Simulation summary

r2SCAN+rVV10 predicts that AgInS2(110) (I-42d) covered by ScAl3(110) (Pm-3m) has a shortest distance across of 2.37 Å and an interface dipole of -1.18 eV.
r2SCAN+rVV10 gives Pca21 HfO2(100) on Cmcm CaSO4(010) a shortest distance across of 2.31 Å.
r2SCAN+rVV10 gives Pm-3m Ti3AlC(100) on F-43m InSb(100) a shortest distance across of 2.76 Å and an interface dipole of 0.28 eV.
r2SCAN+rVV10 predicts that Cd2GeAs4(001) (Pnma) covered by Ni3Si(110) (Pm-3m) has a shortest distance across of 2.33 Å and an interface dipole of -0.47 eV.
r2SCAN+rVV10 gives Fm-3m Pt(111) on P-3c1 Mg4Ta2O9(0001) a shortest distance across of 2.42 Å and an interface dipole of 1.49 eV.
r2SCAN+rVV10 gives GaN(110) (F-43m) covered by WTe2(001) (Pmn21) a shortest distance across of 2.99 Å and an interface dipole of -0.59 eV.
r2SCAN+rVV10 gives Ta3N5(110) (Cmcm) covered by Rh(100) (Fm-3m) a shortest distance across of 1.94 Å and an interface dipole of 0.46 eV.
r2SCAN+rVV10 gives WSe2(0001) (P63/mmc) covered by Pd7Se2(001) (P21/c) a shortest distance across of 2.43 Å and an interface dipole of 0.25 eV.
r2SCAN+rVV10 predicts that P4/nmm Ta2Se(001) on Fm-3m YN(100) has a shortest distance across of 3.22 Å and an interface dipole of 0.38 eV.
r2SCAN+rVV10 gives GeTe(110) (Fm-3m) covered by YB12(110) (Fm-3m) a shortest distance across of 2.13 Å and an interface dipole of -1.63 eV.
r2SCAN+rVV10 predicts that ZrO2(110) (P21/c) covered by Cu(111) (Fm-3m) has a shortest distance across of 1.98 Å and an interface dipole of 1.62 eV.
r2SCAN+rVV10 predicts that I41/amd In2S3(001) on R-3c LaAlO3(01-12) has a shortest distance across of 2.04 Å.